* H_i near the a-ZrO<sub>2</sub>/a-Al<sub>2</sub>O<sub>3</sub> interface, amorphous ZrO<sub>2</sub> layer, 1.6 Å away from interface 2, bonded to 1 oxygen when the charge is +1 and to 2 zirconium when it is -1: HISS (remark: one site in one model; a metastable level in HSE06; the H stays a proton, with its electrons on the stack's own atoms; its depth differs with its charge; the same calculation in HSE06 missed its lab check) thermodynamic charge-state transition energy (+1/0) measured from the valence band top of amorphous ZrO<sub>2</sub> 5.46 eV, thermodynamic charge-state transition energy (0/-1) measured from the valence band top of amorphous ZrO<sub>2</sub> 2.78 eV